Computed values

We ran TASK on r2SCAN geometries on Hf_Ga-doped α-Ga2O3 (R-3c) at 3.12% Ga-site occupancy (1.3×10^21 cm^-3) (non-SOC calculation, ordered array of neutral impurities, host at its undoped r2SCAN lattice constants) (remark: not checked against measurements) and found that its penetration of the Fermi level into the conduction band is 1.176 eV.

When interstitial Zn at the Frank partial of vacancy type in Si (Fd-3m) (Burgers vector 1/3⟨111⟩, line along ⟨110⟩, fault plane (111), core structure: 5/7 ring, with every atom fourfold, one defect per 15.4 Å of line) is calculated with r2SCAN meta-GGA, the shortest interatomic distance to Zn at the core in charge state 0 is 2.35 Å, the Löwdin Q(Zn), core site, charge state 0 is 1.18 e, the distance of the lowest-energy site from the dislocation core centre, charge state 0 is 2.2 Å and the ΔV/V (Voronoi) of its most favorable site in the clean core (q = 0) is 3.7 %.

We ran HSE06 hybrid DFT on an O vacancy with added N near the interface of amorphous Al2O3 on bixbyite In2O3(001) (2.4 Å into the bixbyite In2O3 from interface 1) (remark: one site in one model; the passivant doesn't stay bonded at the defect; includes a wider rearrangement of the stack; an unsure charge correction; not checked against measurements) and found that its binding energy E_B of N (free-atom reference, ε_F = E_VBM of cubic bixbyite In2O3, positive for exothermic binding) is 6.65 eV.

We ran r2SCAN meta-GGA on a Zn atom (with a share of the trapped electrons; neighbours O at 1.98, 2.04 and 2.09 Å; nearest metal Zn at 2.44 Å; 2.46 Å from the defect) at interstitial H (charge -1; as a hydroxyl; nearest metals Zn at 2.4 Å, Zn at 2.5 Å, Zn at 2.5 Å, Zn at 2.8 Å and Zn at 3.1 Å) in amorphous Ga-Zn mixed oxide with a molar Ga-to-Zn ratio of 1:5 (remark: not checked against measurements; a learned potential made the glass; it may ionize in a larger cell; metals trap two of the electrons, and in HSE06 such forms are almost never as stable as charge +1; without the cell's charged background, about 0.2 eV higher per unit of positive charge; with the core hole its sign may differ) and found that its Zn 1s XPS binding energy shift (initial-state approximation) referenced to the mean of all Zn sites in the defect-free film is 0.30 eV and its ΔE_B(Zn 1s, initial state) with respect to the same site in the defect-free cell is 0.47 eV.

We ran RPBE at r2SCAN's lattice on interstitial O neighboring a substitutional Al impurity at the Ga site (O_i–Al_Ga) in monoclinic ZnGaInO4 (P2/m) (Ga and Zn ordered in rows, charge -2, C1 symmetry, local vibrational mode: the highest of 3 found about its light atoms) (remark: its lab check passed, but had no case like this; the structure may be metastable in r2SCAN) and found that its harmonic vibrational frequency is 811 cm-1.

We ran DD-r2SCAN on a substitutional Ti impurity at the Si site neighboring a substitutional Mg impurity at the Si site (Ti_Si–Mg_Si) in beta-Si3N4 (ground-state structure at each charge state q) (remark: not checked against measurements) and found that its lowest eigenvalue of the elastic dipole tensor in charge state 0 (positive for lattice expansion) is 9.6 eV, its intermediate eigenvalue of the elastic dipole tensor in charge state 0 (positive for lattice expansion) is 20.4 eV and its largest eigenvalue of the defect force-dipole tensor at charge 0 (positive when the defect expands the lattice) is 35.0 eV.

When the transition state of the gas-phase protolysis MoO2F2 + CH3CH(CH3)OH → MoO2(CH3CH(CH3)O)F + HF (singlet path) is calculated with ωB97X-D3(BJ), the imag. freq. (abs. value) is 464 cm-1 and the total Hirshfeld charge of the reactant 1 fragment is -0.11 e.

We ran RPBE + harmonic transition-state theory on rescaled rev-vdW-DF2 geometries and vibrations on outward N diffusion at Mo(100) (1.3 at./nm² of N, subsurface-to-surface migration between the most stable sites, starting depth up to 2.15 Å) (remark: the same calculation in rev-vdW-DF2 missed its lab check; run without spin, though it may be magnetic) and found that its log₁₀[k(200 °C)/s⁻¹] is -5.9, its log₁₀[k(300 °C)/s⁻¹] is -2.6 and its log₁₀[k(400 °C)/s⁻¹] is -0.3.

When wurtzite-structure GaN containing 8.33 at.% strontium and 8.33 at.% hafnium relative to total cations (fully relaxed Ga40Sr4Hf4N48 supercell, one special quasi-random structure) is calculated with r2SCAN+rVV10, the N effective coordination number is 3.7 and the mean N bond length is 1.968 Å.

When the adsorbed product of the step O-SbBr2* + H2O → O-SbBr(OH)* + HBr (earlier: SbBr3 binds at O-H and loses Br as HBr) on α-cristobalite SiO2(101) with 4.9 single silanols per nm² (coverage 0.61 per nm²) is calculated with r2SCAN on r2SCAN+rVV10 geometries (remark: the product may have lower forms), the E_vac(with adsorbate) − E_vac(without adsorbate) is -0.30 eV.

When Cl diffusion along the coincidence interface of Mo(110) with bcc Ta(110) (matched at 9:8 surface cells, rotated by 19.5°, Ta strained by 1.1% and 1.1%) is calculated with r2SCAN meta-GGA (remark: this method missed its lab check; an idealized interface; metastable, as the host can rebuild around the defect; the defect probably lies lower away from the interface; an atom of the conductor has entered the other material), the Cl interstitial/interstitialcy migration energy, [-111] direction is 0.60 eV and the Cl interstitial/interstitialcy migration energy, [1-12] direction is 0.60 eV.

We ran r2SCAN meta-GGA on an O atom (neighbours Ga at 1.90 Å (which has 4 O), In at 2.11 Å (5 O), In at 2.25 Å (5 O), In at 2.29 Å (4 O); 2.61 Å from the defect) at an O vacancy with one H 3.4 Å away (charge 0; as H on metal; the missing O was bonded to 2 In and 2 Ga; the metals nearest to the vacant site are In at 2.2 Å, In at 2.3 Å, Zn at 2.4 Å, In at 2.7 Å and Ga at 3.2 Å) in amorphous 2:3:1 indium-gallium-zinc oxide (remark: not checked against measurements; a learned potential made the glass; this form is never the stable one in HSE06) and found that its oxygen-17 isotropic hyperfine coupling (HFC) is -170 MHz, its principal ¹⁷O HFCC (smallest in magnitude) is -158 MHz, its ¹⁷O HFC tensor principal value of intermediate magnitude is -161 MHz and its oxygen-17 principal hyperfine parameter A of largest magnitude is -191 MHz.

We ran r2SCAN ΔSCF on HSE06 geometries on a Ga atom (bonded to 4 O at 1.84 to 1.90 Å; 2.0 Å from the defect's centre; 1.8 Å into the amorphous InGa3Zn2O8 from the interface) at C on O's site with added H (charge +7; 2.9 Å into the amorphous InGa3Zn2O8 from the interface) in a stack of amorphous InGa3Zn2O8 capped with amorphous HfO2 (remark: atoms' shifts narrowly missed their lab check; one small model of the interface; includes a wider rearrangement of the stack; an unsure alignment; atoms move off their sites) and found that its core-level shift (CLS) of Ga 2p from its mean binding energy inside the pristine (defect-free) amorphous InGa3Zn2O8 is 1.40 eV.

When a substitutional Cr impurity at the Ti site (Cr_Ti) in anatase (TiO2) (charge +2, spin 1, about Cs symmetry, nucleus: O with 2 Ti at 1.92 to 1.94 Å and 1 Cr at 2.06 Å, 2.06 Å from the atom with the most spin) is calculated with r2SCAN on HSE06 geometries (remark: a lower, rearranged state exists; the ground state is unsure), the ¹⁷O quadrupolar coupling constant C_Q is 2.18 MHz and the Voronoi spin population of the atom is 0.031 electrons.

We ran r2SCAN meta-GGA on a Ga atom (bonded to 5 O; 2.98 Å from the defect) at an O vacancy (charge +2; the missing O was bonded to 3 Ga; nearest metals Ga at 2.0 Å, Ga at 2.0 Å, Ga at 2.3 Å, Ga at 2.8 Å and Ga at 3.0 Å) in amorphous In-Ga mixed oxide with a molar In-to-Ga ratio of 1:5 (remark: not checked against measurements; a learned potential made the glass; without the cell's charged background, about 0.2 eV higher per unit of positive charge; with the core hole its sign may differ) and found that its Ga 1s XPS binding energy shift (initial-state approximation) referenced to the mean of all Ga sites in the defect-free film is -0.13 eV and its ΔE_B(Ga 1s, initial state) with respect to the same site in the defect-free cell is 0.36 eV.

When an O atom (bonded to 2 In and 2 Ga; 2.82 Å from the defect) at interstitial H (charge -1; as H on metal; nearest metals Zn at 1.8 Å, In at 1.8 Å, Zn at 3.2 Å, Ga at 3.4 Å and Ga at 3.7 Å) in amorphous 4:1:1 indium-gallium-zinc oxide is calculated with HSE06 on r2SCAN geometries (remark: such values missed their lab check; a learned potential made the glass; usually not the lowest form at this charge; includes a lasting rearrangement of the glass), the ¹⁷O NMR quadrupolar coupling parameter C_Q is -3.86 MHz.

We ran r2SCAN meta-GGA on a freestanding nanowire (growth direction [001], diameter 0.74 nm) of orthorhombic AlCu3 (Pmmn) (16 atoms per axial period (Al4Cu12), setting with b longer than a) and found that its N(E_F) is 0.372 states/(eV atom).

We ran r2SCAN+rVV10 on the etch step *Hf + *OH + HF(g) + NH3(g) → *Hf-F + H2O(g) + NH3(g) (HF turning OH into H2O, with NH3 as the proton's relay) on a-HfO2 with 6.7 OH/nm² (1.19 nm² surface cell) (remark: one patch of a glass that a learned potential made) and found that its bond length of the newly formed Hf–F bond in the product state is 1.94 Å.

When a substitutional Li impurity at the Ba site (Li_Ba) in tetragonal perovskite TiBaO3 is calculated with DD-RSH-CAM (remark: the perfect host is probably unstable at 0 K; this method missed its lab check), the (+/−) thermodynamic transition level above the valence band edge is 1.26 eV and the (+/−) thermodynamic transition level below the conduction band edge is 3.06 eV.

When Ir(100): SiHOC(CF3)(CHC(CF3)(O))* -> SiOC(CF3)(CHC(CF3)(O))* + H* is calculated with harmonic transition-state theory on rev-vdW-DF2 (remark: this method missed its lab check on barriers; the barrier may be far too high, as the top wasn't joined to the reactant; no saddle, as the path falls straight to the products), the log10 of the forward rate constant in s⁻¹ at 200 °C is 4.3, the log10 of the forward rate constant in s⁻¹ at 300 °C is 5.8, the log10 of the forward rate constant in s⁻¹ at 400 °C is 6.9 and the lg(k_rev/s⁻¹) at 300 °C, site-normalised, unit coverages is 2.9.

When an O atom (neighbours Zn at 1.88 Å (which has 3 O), Zn at 1.95 Å (4 O), In at 2.10 Å (5 O)) in amorphous In-Zn mixed oxide with a molar In-to-Zn ratio of 1:3 (sample 6, generated by quenching, no defect introduced, smeared by 1 eV, energy axis anchored to the peak position measured for ZnO) is calculated with r2SCAN with a full core hole (remark: such values missed their lab check; a learned potential made the glass), the O K-edge absorption onset at a cross section of 0.25 Mb is 531.36 eV, the O K-edge XAS centroid (528–548 eV) is 538.41 eV, the O K-edge XANES peak energy (peak 1 of 4) is 533.6 eV, the energy of the 2nd of 4 peaks in the O K-edge XANES is 534.9 eV, the E_peak (O K-edge absorption, peak 3 of 4) is 537.1 eV and the energy of the 4th of 4 peaks in the oxygen K-edge X-ray absorption spectrum is 542.1 eV.

We ran r2SCAN molecular dynamics on the Al recoil in Al2O3 (corundum, CN = 6 (O), 190 atoms, 0 K, one run with E_PKA = 39.1 eV, direction [0.22 -0.47 0.25 1], 41° off a PKA-to-ligand vector, impact parameter b = 0.7 Å to Al 2.6 Å ahead) and found that its potential energy increase ΔU with respect to the ideal lattice after 3.36 fs is 3.96 eV, its potential energy increase ΔU with respect to the ideal lattice after 4.73 fs is 8.16 eV, its potential energy increase ΔU with respect to the ideal lattice after 7.62 fs is 18.11 eV, its potential energy increase ΔU with respect to the ideal lattice after 11.16 fs is 21.48 eV, its potential energy increase ΔU with respect to the ideal lattice after 15.93 fs is 15.79 eV and its potential energy increase ΔU with respect to the ideal lattice after 24.04 fs is 14.55 eV.

We ran r2SCAN meta-GGA on a substitutional N impurity at the O site (N_O) in hexagonal La2O3 (P-3m1) (charge -1, at a 4-fold site of O, C3v symmetry, atom: the defect's N, with 4 La as neighbours) and found that its largest wavenumber from the one-atom partial Hessian (rest of the lattice frozen) is 489 cm-1, its Einstein wavenumber along the intermediate principal axis (all other atoms fixed) is 489 cm-1 and its lowest principal Einstein frequency of the atom with the rest of the lattice held fixed is 430 cm-1.

When the reaction H(surface) + HBr(g) → Br(surface) + H2(g) on Ge(110), H-capped at every top Ge atom, with Br in place of 6.6 H per nm² (1.36 nm² surface cell) is calculated with r2SCAN+rVV10 (remark: this method missed its lab check on metals), the avg. reaction energy, zero to current coverage is -0.72 eV and the mean reaction energy between 4.4 nm⁻² and this coverage is -0.45 eV.